a-InGaZnO4 model prepared by cooling at 3 K/ps, H atom (neighbours Zn at 1.83 Å (which has 4 O); nearest O at 2.16 and 2.39 Å) with the most spin in its sphere at interstitial H (charge 0; as H on metal; nearest metals Zn at 1.8 Å, Ga at 2.2 Å, Zn at 2.4 Å, Zn at 2.6 Å and Ga at 2.7 Å) / r2SCAN meta-GGA (remark: a learned potential made the glass; this form is never the stable one in HSE06) / atomic s spin population ρs in the PAW sphere 0.255 electrons